{"formula": "SiO₂(101) (α-cristobalite, 4.9 single silanols/nm²)", "case": "band of the Si-O stretch of O bonded to Si and Zn (one mode per cell) at the reacting site after the step Zn-O-H* + HfCl4 → Zn-O-HfCl3* + HCl (earlier: ZnMe2 binds at O-H and loses Me as CH4, then H2O replaces the grafted group's Me with OH, releasing CH4), 1.6 nm² cell", "xc": "r2SCAN+rVV10", "remark": "such values missed their lab check in r2SCAN+rVV10; the product may have lower forms", "ω_harm [1/cm]": 1075, "harmonic wavenumber after deuteration (H → D) [1/cm]": 1075}
{"formula": "H/Si(110) (H-capped everywhere but the reacting site)", "case": "band of the Si-H stretch of SiH bonded to three Si (one mode per cell) beside the reacting site before the step SnH4(g) → SnH3* + H* (at two bonded surface atoms (bare Si and bare Si)), 1.3 nm² cell", "xc": "rev-vdW-DF2", "ω_harm [1/cm]": 2064}
{"formula": "Ge(001)-2×1 with all other surface sites capped by H", "case": "band of the symmetric Ge-H stretch of GeH3 bonded to Ge (2 modes per cell) at the reacting site after the step Ge2H6(g) → GeH3* + GeH3* (at the two atoms of one dimer (bare Ge and bare Ge)), 2.6 nm² cell", "xc": "rev-vdW-DF2", "remark": "the product may have lower forms", "harmonic band position averaged over modes with intensities as weights [1/cm]": 2036}
{"formula": "Al₂O₃(0001) (α phase, bare surface)", "case": "band of the rock of CH3 bonded to Si (the 3rd highest in wavenumber of 3 such; one mode per cell) at the reacting site after the step SiMe3(NMe2) → SiMe3* + NMe2*, 1.4 nm² cell", "xc": "r2SCAN+rVV10", "remark": "such values missed their lab check in r2SCAN+rVV10; other bonds also changed, which the equation doesn't show; the product may have lower forms", "ω_harm [1/cm]": 730, "harmonic wavenumber after deuteration (H → D) [1/cm]": 545}
{"formula": "β-phase Si₃N₄ (0001) surface with areal densities of 6.0 NH₂/nm² and 6.0 NH/nm²", "case": "band of the skeletal bend at C bonded to three C and Ru (2 modes per cell) at the reacting site after the step Ru(dmbd)(CO)3 → Ru(dmbd)(CO)2* + CO (dmbd = 2,3-dimethylbutadiene), 1.5 nm² cell", "xc": "r2SCAN+rVV10", "remark": "such values missed their lab check in r2SCAN+rVV10; the product may have lower forms", "harmonic band position averaged over modes with intensities as weights [1/cm]": 446, "harmonic wavenumber after deuteration (H → D) [1/cm]": 398}
{"formula": "wurtzite GaN", "sg": "P63mc", "case": "Mn on Ga's site next to interstitial Be, charge +1, Cs symmetry, local vibrational mode: the 2nd highest of 7", "xc": "RPBE at r2SCAN's lattice", "harmonic vibrational wavenumber [1/cm]": 788}
{"formula": "Ir(111), with a quarter layer of O in fcc hollows (2×2)", "case": "band of the antisymmetric C-H stretch of CH2 bonded to C and Ir (one mode per cell) at the reacting site after the step Pt(MeCp)Me3 → C9H15Pt* + H* (Pt(MeCp)Me3 dissociates at a C-H bond of the ring's methyl), 1.0 nm² cell", "xc": "r2SCAN+rVV10", "remark": "such values missed their lab check in r2SCAN+rVV10; the product may have lower forms", "ω_harm [1/cm]": 3102, "Morse-corrected vibrational frequency [1/cm]": 2968, "harmonic wavenumber after deuteration (H → D) [1/cm]": 2302}
{"formula": "pristine Mo(110)", "case": "band of the bend of CH bonded to two C and O (mixed with the C-C stretch of CH3 bonded to C; the lower in wavenumber of 2 such; one mode per cell) at the reacting site after the step AlMe2(OiPr) → AlMe(OiPr)* + Me*, 1.1 nm² cell", "xc": "r2SCAN+rVV10", "remark": "such values missed their lab check in r2SCAN+rVV10; the product may have lower forms", "ω_harm [1/cm]": 1301}
{"formula": "A-La₂O₃", "case": "pair made of a hydrogen interstitial and a vacant oxygen site (Hᵢ–Va_O), charge +1, at a 6-fold site of O, D3d symmetry, local vibrational mode: the 2nd highest of 2, 2-fold degenerate", "xc": "RPBE at r2SCAN's lattice", "remark": "the H fills the vacancy", "harmonic frequency calculated in the 70-atom host supercell with one k-point [1/cm]": 716}
{"formula": "amorphous HfO₂ slab bearing 6.7 OH per square nanometer of surface", "case": "band of the bend of OH bonded to two Hf (the 2nd highest in wavenumber of 7 such; one mode per cell) at the reacting site after the step O-HfCl3* + H2O → O-HfCl2(OH)* + HCl (earlier: HfCl4 binds at O-H and loses Cl as HCl), 1.2 nm² cell", "xc": "rev-vdW-DF2", "remark": "such values missed their lab check in r2SCAN+rVV10; one small patch, and a learned potential made the glass; the product may have lower forms", "ω_harm [1/cm]": 908}
{"formula": "Ru(0001) + 1/4 ML O (hcp hollows, 2×2)", "case": "gain peak (mostly the symmetric C-H stretch of CH3 bonded to N; the higher in wavenumber of 2 such) in the infrared difference spectrum (after less before, reacting groups only, field normal to the surface, 20 cm-1 line width) of the step Hf(NMe2)4 → Hf(NMe2)3* + NMe2*, 1.0 nm² cell", "xc": "r2SCAN+rVV10", "remark": "such values missed their lab check in r2SCAN+rVV10; the product may have lower forms", "ω_harm [1/cm]": 2970}
{"formula": "cubic Y₂O₃", "case": "pair made of interstitial oxygen and yttrium-site zirconium (Oᵢ–Zr_Y), charge -2, C1 symmetry, local vibrational mode: the highest of 2, mainly a stretch of Zr-O", "xc": "PBEsol at r2SCAN's lattice", "remark": "its lab check passed, but had no case like this", "harmonic vibrational wavenumber [1/cm]": 651}
{"formula": "amorphous InGaZnO₄ slab bearing 6.9 OH per square nanometer of surface", "case": "band of the umbrella of CH3 bonded to Si (3 modes per cell) at the reacting site after the step O-H* + SiMe3(NMe2) → O-SiMe3* + HNMe2, 1.2 nm² cell", "xc": "rev-vdW-DF2", "remark": "such values missed their lab check in r2SCAN+rVV10; one small patch, and a learned potential made the glass; the product may have lower forms", "harmonic band position averaged over modes with intensities as weights [1/cm]": 1228}